DFT results

Within r2SCAN, an O atom (bonded to 1 In, 1 Ga and 1 Zn; 2.77 Å from the defect) at an O vacancy holding one H (charge -1; as H on metal; the missing O was bonded to 3 In and 1 Zn; nearest metals Zn at 1.6 Å, In at 1.9 Å, In at 2.4 Å, In at 2.4 Å and Ga at 3.5 Å) in am-InGaZnO₄ (remark: such values missed their lab check; a learned potential made the glass; metals trap two of the electrons, and in HSE06 such forms are almost never as stable as charge +1) is found to have a ¹⁷O NMR quadrupolar coupling parameter C_Q of 5.26 MHz and an EFG asymmetry parameter η of 0.45.